{"compound": "BaCaTa2O6", "space_group": "P4/mmm", "system": "neutral Ca vacancy, 40-atom cell", "method": "GAM", "density of states within about 0.4 eV of the Fermi level [states/eV per atom]": 0.237}
{"compound": "RbKNaSb", "space_group": "P-3m1", "system": "(10-10) surface, 4.9 Å film", "method": "r²SCAN", "ionization energy [eV]": 1.81}